DFT results

According to SevenNet-l3i5 (machine-learned potential), Ru_Ta (site 1 of 2) in TaBiO4 [P-1] (on 1 of 4 sublattice sites) has a substitution energy of 7.40 eV.
According to r2SCAN+rVV10, the (100) surface of V8N [P42/mnm] (17.2 Å film) has a surface energy per unit area of 3.21 J m⁻².